DFT results

| formula | case | functional | remark | result |
|---|---|---|---|---|
| an O vacancy with 2 N in place of 2 O beside it near the interface of amorphous SiO2 on amorphous InGaZnO4 (model 2) | 0.5 Å into the amorphous InGaZnO4 from interface 2 | DFT-HSE06 | one site in one model; a metastable level; involves a charge at which two N have bonded as N2 or its anion; a nearby site is lower; a lower state of another sort isn't counted; the defect moves or rebonds away from this site; includes a wider rearrangement of the stack; an unsure charge correction; this method missed its lab check | thermodynamic charge-state transition energy (+4/+3) measured from the valence band top of amorphous InGaZnO4 1.48 eV |
| O vacancy with added NH near the interface of amorphous Al2O3 on amorphous InGaZnO4 | d_int = 0.2 Å (in a-InGaZnO4, from interface #1) | DFT-HSE06 | one site in one model; the glass itself may hold the carrier; the passivant doesn't stay bonded at the defect; the defect moves or rebonds away from this site; includes a wider rearrangement of the stack; an unsure charge correction; this method missed its lab check | thermodynamic charge-state transition energy (+5/+3) measured from the valence band top of amorphous InGaZnO4 1.69 eV |